{"formula": "Ta₂Pt₂GaAl", "sg": "Pmmn, #59", "xc": "HSE06", "density [g cm⁻³]": 14.93, "E_hull (compound itself excluded from the hull) [meV per atom]": 115}